First-principles data

A two-dimensional structure of aluminium bromide [C2/m, No. 12] (thickness 1 layer) was studied in HSE06@PBE, where its computed band gap Eg equals 5.19 eV.